Computed values

Formula, Space group, Method, Average Bader volume per Ni atom [Å3], Average Bader volume per V atom [Å3], Average Bader volume per Se atom [Å3]
NiV2Se4, C2/m, r²SCAN, 11.4, 10.4, 24.8